{"formula": "Ir", "sg": "No. 225", "case": "Ir-site Ti impurity at the 60° dislocation (b = 1/2⟨110⟩), dislocation with b = 1/2⟨110⟩ lying along ⟨110⟩ in the (111) slip plane, defect–image distance 8.1 Å along the line", "xc": "GGA-PBEsol", "nearest-neighbor distance of Ti at the dislocation core [angstrom]": 2.6, "Löwdin Q(Ti), core site [e]": 0.34, "distance r from the core center, most stable site [angstrom]": 4.2, "excess Voronoi volume of its most stable site in the clean dislocation core [%]": 8.2}